Computed values

crystal; symmetry; method; remark; result
Ga4Au3AgBa2; P-4m2; r²SCAN; metallic, and in good metals electrons carry most of the heat; "bulk over shear modulus 3.69; longitudinal sound speed 3.16 km/s; transverse sound speed 1.41 km/s; mean sound speed 1.59 km/s; Debye temperature 167 K; minimum lattice thermal conductivity 0.41 W/(m K)"
YNbSn; P4/nmm; r²SCAN; -; "mean Bader basin volume (Y) 17.8 Å³; mean Bader basin volume (Nb) 20.1 Å³; mean Bader basin volume (Sn) 34.1 Å³"
Nb2Rh2GaSb; I-42d; r²SCAN; -; "electron mass (in the ab plane) 0.24 m_e; electron mass (along c) 0.59 m_e"
Sr3SbBO3; P6_3/mmc; r²SCAN; -; "elastic constant (C11) 129 GPa; elastic constant (C12) 37.4 GPa; elastic constant (C13) 27.9 GPa; elastic constant (C33) 85.5 GPa; elastic constant (C44) 33.5 GPa"
InMn4CuSe8; F-43m; r²SCAN; -; "log moment slope with log volume 0.51; hydrostatic bulk modulus 67.1 GPa"
Ti2InF8; Immm; r2SCAN+U; -; "mean Bader charge (In) 1.01 e; mean Bader charge (Ti) 2.36 e; mean Bader charge (F) -0.72 e"
Zn3SrBa; Cmcm; r2SCAN+rVV10; -; states at the Fermi level 0.80 per eV per atom
Zn2CuNi; P4/mmm; r²SCAN; -; states at the Fermi level 0.42 per eV per atom